DFT results

HSE06 run on Si2CN4 (silicon carbodiimide nitride) (space group Aea2, No. 41), Nb_C defect finished: distance from the Nb atom to its nearest neighbour, N (charge +2) = 1.75 Å, displacement of the Nb atom from the lattice site (charge +2) = 1.99 Å, distance from the Nb atom to its nearest neighbour, N (charge +1) = 1.77 Å, displacement of the Nb atom from the lattice site (charge +1) = 1.19 Å, distance from the Nb atom to its nearest neighbour, N (charge -1) = 1.83 Å, displacement of the Nb atom from the lattice site (charge -1) = 1.22 Å
RPBE//rev-vdW-DF2 run on scission of surface-bound Hf(NH)Br3 into surface-bound HfBr3 and NH on the Hf/N termination of HfN(100) (remark: this method puts whole depositions too far uphill) finished: reaction energy (each species adsorbed separately) = 1.99 eV
DD-PBE0 on HSE06 geometries run on ZrSiO4 (space group I41/amd), N on O's site next to P on Si's site, charge -1, spin 1/2, about C1 symmetry, nucleus: Zr with 8 O at 2.20 to 2.32 Å, with the most spin (remark: hardly checked against measurements for such a metal; this charge is never the stable one; the orbital term is left out, and may be large; the isotropic part lacks core polarization) finished: axial ⁹¹Zr hyperfine coupling b (A∥ = a + 2b) = 27.5 MHz
r²SCAN run on bixbyite yttria, Hf_Y–F_O center, ground-state configuration in each charge state (remark: not checked against measurements) finished: relaxation volume (charge 0) = -2.7 Å³, slope of the formation energy with tensile biaxial strain in the (001) plane (charge 0, minimum over orientations) = -1 meV/%, slope of the formation energy with tensile biaxial strain in the (001) plane (charge 0, maximum over orientations) = 39 meV/%, slope of the formation energy with tensile strain under uniaxial stress along [110] (charge 0, minimum over orientations) = -2 meV/%, slope of the formation energy with tensile strain under uniaxial stress along [110] (charge 0, maximum over orientations) = 33 meV/%
r²SCAN run on Sc-substituted ZnO (P63mc, Zn-site dopant fraction 1.39%, dopant density 5.9×10²⁰ cm⁻³), periodically repeated neutral dopants, lattice constants fixed at the undoped r2SCAN values (remark: not checked against measurements) finished: change from spin-orbit coupling in the Fermi level's depth in the band (undoped host with as many electrons in rigid bands) = 0.000 eV
TASK run on an O vacancy near the interface of amorphous HfO2 on monolayer WSe2, 3.2 Å into the amorphous HfO2 from interface 1, at a site bonded to 3 Hf (remark: one site in one model; shallow levels aren't counted; a nearby site is lower; a lower state of another sort isn't counted; the defect moves or rebonds away from this site; a lower structure may be missing) finished: stable charge across the gap of monolayer WSe2 = 2 e
r²SCAN run on interstitial H near the SiO2/Si0.75Ge0.25(110) interface, with the Si0.75Ge0.25 strained to Si, amorphous SiO2 layer, 1.3 Å away from interface 1, bonded to 1 oxygen when the charge is +1 and to 1 silicon when it is -1 (remark: one site in one model; a metastable level in HSE06; its rebonding leaves an atom further out short of a bond; the same calculation in HSE06 missed its lab check) finished: transition level above valence band of Si0.75Ge0.25 (+1/0) = 0.23 eV, transition level above valence band of Si0.75Ge0.25 (0/-1) = 0.04 eV
HSE06 ΔSCF on r2SCAN+rVV10 geometries run on clean (-111) face of ZrO2 in the monoclinic phase, Al atom (bonded to 2 C and Cl, and to O of the surface) of intact adsorbed AlMe2Cl, adsorbed at an areal density of 0.75/nm² (remark: not checked against measurements) finished: core-level Al 2p3/2 binding-energy shift (relative to Al bonded to 2 C and Cl in gaseous AlMe2Cl) = -2.23 eV
rev-vdW-DF2 run on hydroxylated α-cristobalite SiO2(101) (single silanols, 4.9 OH/nm²), band of the Si-O stretch of O bonded to Si and Zn (one mode per cell) at the reacting site after the step O-SiMe3* + ZnEt2 → O-ZnEt* + SiMe3Et (earlier: SiMe3(NMe2) binds at O-H and loses NMe2 as HNMe2), slab model with a cell area of 1.6 nm² (remark: the product may have lower forms) finished: mean length of the stretching bonds = 1.595 Å
LAK on r2SCAN geometries run on amorphous In-Ga-Zn oxide (In:Ga:Zn = 5:1:6), In atom (bonded to 5 O; 2.55 Å from the defect) at interstitial H (charge +1; as a hydroxyl; nearest metals Zn at 2.4 Å, In at 2.5 Å, In at 2.6 Å, In at 2.7 Å and In at 3.0 Å) (remark: such values missed their lab check, which had only other elements; a learned potential made the glass; the structure isn't a minimum in HSE06) finished: quadrupole coupling C_Q of ¹¹⁵In = -205 MHz
DD-PBE0 on HSE06 geometries run on β-gallium(III) oxide, Mg_Ga–Fe_Ga center, charge -1, spin 5/2, on the Ga site with 6 O at a mean 2.00 Å and the Ga site with 6 O at a mean 2.00 Å, about C1 symmetry, nucleus: Fe with 6 O at 1.89 to 2.17 Å, part of the defect and with the most spin (remark: transition-metal guests' couplings missed their lab check; the orbital term is left out, and may be large) finished: isotropic ⁵⁷Fe hyperfine coupling a = -21.2 MHz, axial ⁵⁷Fe hyperfine coupling b (A∥ = a + 2b) = 0.09 MHz
HSE06 on r2SCAN+rVV10 geometries run on vacancy-compensated Nd-doped ZrO2 in the antipolar Pbca structure, 6.25% Nd on cation sites, 1.56% V_O on O sites, 0% biaxial strain relative to the polar phase's (111) plane, lowest-energy orientation for this phase, one Zr30Nd2O63 SQS cell (remark: not checked against measurements; 4f levels left out) finished: computed band gap (counting any defect levels) = 4.97 eV
HSE06 run on ferroelectric orthorhombic hafnia, Sr_Hf defect, charge -1, spin 1/2, about C1 symmetry, nucleus: O with 1 O at 2.07 Å, 2 Hf at 2.08 Å and 1 Sr at 2.33 Å, with the most spin (remark: this charge is never the stable one; the electron may be partly the host's own) finished: isotropic ¹⁷O hyperfine coupling a = -54.8 MHz, axial ¹⁷O hyperfine coupling b (A∥ = a + 2b) = -97.1 MHz, quadrupole coupling eQVzz/h of ¹⁷O = -10.0 MHz, field-gradient asymmetry η = 0.39, net spin on the atom (in its Voronoi cell) = 0.598 electrons, net s spin on the atom (in its PAW sphere) = 0.011 electrons
r2SCAN+rVV10 run on Si(100)-(2×1), with one OH and one H on each dimer, and every OH on the same side of the row, band of the Si-O stretch of O bonded to Mo and Si (mixed with the antisymmetric Mo-O stretch of O bonded to Mo and Si; the lower in wavenumber of 2 such; one mode per cell) at the reacting site after the step O-H* + O-MoO2Cl* → (O)2MoO2* + HCl (earlier: MoO2Cl2 binds at O-H and loses Cl as HCl), 1.2 nm² cell (remark: the product may have lower forms) finished: harmonic wavenumber = 768 cm-1, harmonic wavenumber with D in place of H = 768 cm-1
optB86b-vdW on r2SCAN geometries run on Mo3Si (trimolybdenum silicide) (space group Pm-3n, No. 223), Os diffusing by the vacancy mechanism, substitutional on the Mo site, paired with a Mo vacancy, chemical potentials limited by the elemental phases or spontaneous vacancy formation, competing compounds neglected (remark: the same calculation in r2SCAN missed its lab check; an upper bound; diffusion in real samples may be far faster) finished: activation energy of diffusion with equilibrium vacancies (Mo-rich) = 4.55 eV, activation energy of diffusion with equilibrium vacancies (Si-rich) = 4.15 eV
PBEsol on r2SCAN geometries run on CoSi2 (space group Fm-3m), Ga migration by the vacancy mechanism, on Si's site, paired with a vacancy of Si, rich limits set by the pure elements or spontaneous vacancies, ignoring other compounds (remark: the same calculation in r2SCAN missed its lab check; a structure wasn't relaxed in its final electronic state; a saddle isn't fully relaxed; an upper bound; diffusion in real samples may be far faster) finished: activation energy of diffusion with equilibrium vacancies (Co-rich) = 3.23 eV, activation energy of diffusion with equilibrium vacancies (Si-rich) = 4.10 eV
rev-vdW-DF2 on r2SCAN+rVV10 geometries run on GeO2 with an amorphous structure, reaction Ge-O + HBr → Ge-Br + H-O of one molecule with one Ge-O bond, attack at the Ge of one GeO4 unit, 1.74 Å bond taken as typical, leaving O shared by 2 Ge with a bridging angle of 127° (remark: not checked against measurements; a learned potential made the glass) finished: energy of the molecule beside the bond before it reacts (relative to the free gas and the empty glass) = -0.46 eV
RPBE at r2SCAN's lattice run on theta-aluminum oxide, V_Al–N_O center, q = 0, 3-coordinate O site, point group Cs finished: bond length N-O (at the defect) = 1.289 Å
DD-PBE0 on HSE06 geometries run on 4H-silicon carbide (space group P63mc, No. 186), Mg_Si–As_Si center, 4H polytype, charge +1, spin 1, on the hexagonal site of Si and the quasi-cubic site of Si, about Cs symmetry, nucleus: C with 4 Si at 1.88 to 1.89 Å, 2.88 Å from the atom with the most spin, mean of 2 alike finished: isotropic ¹³C hyperfine coupling a = 6.63 MHz, axial ¹³C hyperfine coupling b (A∥ = a + 2b) = 3.37 MHz, net spin on the atom (in its Voronoi cell) = 0.061 electrons
RPBE//rev-vdW-DF2 run on Cu(CH3N(CH3)CH2C(CH3)O)(dmap) adsorbed on Al/Cu-terminated η2-CuAl(001) (axes b < c < a), dmap: 1-dimethylamino-2-propoxide (remark: the same calculation in rev-vdW-DF2 missed its lab check) finished: formation energy (against Cu(s), CH4(g), H2O(g), NH3(g) and H2(g)) = 11.34 eV
r2SCAN+rVV10 run on a (001) superlattice of anatase TiO2 and HfO2, 2 and 1 cation planes in turn, stress-free, space group C2/c (remark: not checked against measurements) finished: mean bond length of Ti = 1.953 Å, shortest bond of Ti = 1.858 Å, effective coordination number of Ti = 5.8, largest displacement of Ti from its ideal site = 0.15 Å, mean bond length of Hf = 2.046 Å, shortest bond of Hf = 2.010 Å
r2SCAN-D4/SMD//B3LYP-D4 run on aqueous reaction with reactants H2O2 and Ge(OH)3(NHGeF3) and products GeF3(OOH) and Ge(OH)3(NH2), non-ionized species at 1 mol·L⁻¹ in pure water, solvent not modeled explicitly (remark: checked against only a few measurements) finished: Gibbs energy of reaction at 25 °C = 22.7 kJ/mol
LAK on r2SCAN geometries run on amorphous Ga-Zn oxide (Ga:Zn = 2:1), O atom (bonded to 2 Ga and 1 Zn; 1.99 Å from the defect) at interstitial H (charge +1; as a hydroxyl; nearest metals Ga at 2.3 Å, Ga at 2.6 Å, Ga at 2.7 Å, Ga at 3.1 Å and Ga at 3.3 Å) (remark: such values missed their lab check; a learned potential made the glass; includes a lasting rearrangement of the glass) finished: quadrupole coupling C_Q of ¹⁷O = 3.88 MHz
RPBE ΔSCF on r2SCAN+rVV10 geometries run on adsorbate-free Ni (111) facet, O atom (in C5MoO5; bonded to C, and to Ni of the surface; one of 2 alike) of reacted Mo(CO)6 (split into C5MoO5 (on Ni) and CO (on Ni)), adsorbed at an areal density of 1.20/nm² (remark: its lab check passed, but had no case like this; other products may be lower) finished: core-level O 1s binding energy (from the Fermi level, calibrated to one measured line) = 530.93 eV